Computed values

r2SCAN predicts that HfTiO₄ (#119) (+2.4% biaxial strain in the (001) plane) has a ΔE vs. the undeformed cell of 13.33 meV/atom and an avg. in-plane stress (+ = tension) of 7.065 GPa. PBEsol gives LaYO₃ (#156) (-3.6% biaxial strain in the (0001) plane, other dimensions held) a ΔE vs. the undeformed cell of 48.81 meV/atom and an avg. in-plane stress (+ = tension) of -15.84 GPa. PET-OMat-S (machine-learned potential) predicts that Li4SiGeO6 (Cm) (-1.2% uniaxial strain along [001]) has a ΔE vs. the undeformed cell of 0.524 meV/atom and an applied uniaxial stress (σ > 0 for tension) of -1.324 GPa. vdW-DF-cx predicts that 2H-SnS2 (P-3m1) (-0.5% biaxial strain in the (0001) plane) has a ΔE vs. the undeformed cell of 0.484 meV/atom and an avg. in-plane stress (+ = tension) of -0.688 GPa. PET-OMat-S (machine-learned potential) gives a sheet of HfTiS2Se2 (+3% biaxial strain in its plane) a ΔE vs. the undeformed cell of 16.53 meV/atom and a mean in-plane stress (σxx + σyy)/2 (negative in compression) of 2.239 N/m. PET-OMAD-S (machine-learned potential) predicts that B2 MgAg (+3% biaxial strain in the (001) plane) has a ΔE vs. the undeformed cell of 5.453 meV/atom and an avg. in-plane stress (+ = tension) of 1.735 GPa. PBE predicts that an ultrathin sheet of GeSe (-1% biaxial strain in its plane) has a ΔE vs. the undeformed cell of 2.019 meV/atom and a mean in-plane stress (σxx + σyy)/2 (negative in compression) of -0.442 N/m. MS2 gives a sheet of HfSTe (+2% biaxial strain in its plane) a ΔE vs. the undeformed cell of 5.505 meV/atom and a mean in-plane stress (σxx + σyy)/2 (negative in compression) of 1.357 N/m. PET-OMat-S (machine-learned potential) predicts that Zr₆FeTe₂ (#189) (+3% biaxial strain in the (0001) plane) has a ΔE vs. the undeformed cell of 19.70 meV/atom and an avg. in-plane stress (+ = tension) of 5.216 GPa. SevenNet-0+D3(BJ) (machine-learned potential) gives Zn5Se2Te3 (R3m) (+2% biaxial strain in the (10-10) plane, other dimensions held) a ΔE vs. the undeformed cell of 7.432 meV/atom and an avg. in-plane stress (+ = tension) of 2.192 GPa. PBE predicts that w-InN (+3% biaxial strain in the (0001) plane) has a ΔE vs. the undeformed cell of 19.39 meV/atom and an avg. in-plane stress (+ = tension) of 6.418 GPa. PET-MAD-S 1.6 (machine-learned potential) gives an ultrathin sheet of Sn₂ZrPtS₄Se₄ (+0.75% uniaxial strain in its plane, at right angles to a shortest lattice vector) a ΔE vs. the undeformed cell of 0.456 meV/atom and a uniaxial stress as force per unit width (positive for tension) of 0.485 N/m. PBEsol predicts that SrCaRu₂O₆ (#38) (+1.6% uniaxial strain along [001], other dimensions held) has a ΔE vs. the undeformed cell of 1.658 meV/atom and an applied uniaxial stress (σ > 0 for tension) of 3.449 GPa. MEAM (force field) gives L10 TiAl (+2.4% biaxial strain in the (100) plane, other dimensions held) a ΔE vs. the undeformed cell of 19.14 meV/atom and an avg. in-plane stress (+ = tension) of 7.266 GPa. PET-OMat-S (machine-learned potential) gives Fe3Co2Pt (P-3m1) (+3.38% shear strain between [11-20] and [0001]) a ΔE vs. the undeformed cell of 1.186 meV/atom and a shear stress of 0.970 GPa. PET-OMat-S (machine-learned potential) gives ScAlO3 perovskite (Pnma) (-1.5% biaxial strain in the (010) plane) a ΔE vs. the undeformed cell of 5.508 meV/atom and an avg. in-plane stress (+ = tension) of -6.231 GPa. LDA gives Si3Ge2Sn (P3m1) (+1% biaxial strain in the (0001) plane) a ΔE vs. the undeformed cell of 2.452 meV/atom and an avg. in-plane stress (+ = tension) of 1.738 GPa. PET-OMat-S (machine-learned potential) gives a sheet of In3GaSe4 (+1% biaxial strain in its plane) a ΔE vs. the undeformed cell of 1.439 meV/atom and a mean in-plane stress (σxx + σyy)/2 (negative in compression) of 0.643 N/m. rigid-ion Morse (force field) gives ZrTiGe4O12 (C2) (+3.6% shear strain between [001] and [010]) a ΔE vs. the undeformed cell of 3.320 meV/atom and a shear stress of 2.183 GPa. PBEsol predicts that In2GaAlO6 (R3) (+3% biaxial strain in the (11-20) plane, other dimensions held) (remark: doubtful) has a ΔE vs. the undeformed cell of 23.55 meV/atom. PET-OMAD-S (machine-learned potential) predicts that hexagonal Mg₂Ni (#180) (+1.2% biaxial strain in the (10-10) plane) has a ΔE vs. the undeformed cell of 1.845 meV/atom and an avg. in-plane stress (+ = tension) of 1.465 GPa. r2SCAN gives Li₂W₂O₇ (#2) (-1% biaxial strain in the (001) plane) a ΔE vs. the undeformed cell of 1.297 meV/atom and an avg. in-plane stress (+ = tension) of -1.259 GPa. rigid-ion Morse (force field) predicts that spinel Co₂SiO₄ (+1% biaxial strain in the (001) plane, other dimensions held) has a ΔE vs. the undeformed cell of 2.317 meV/atom and an avg. in-plane stress (+ = tension) of 3.715 GPa. PBE gives TlInP₂ (#160) (-1% biaxial strain in the (11-20) plane) a ΔE vs. the undeformed cell of 1.815 meV/atom and an avg. in-plane stress (+ = tension) of -1.077 GPa.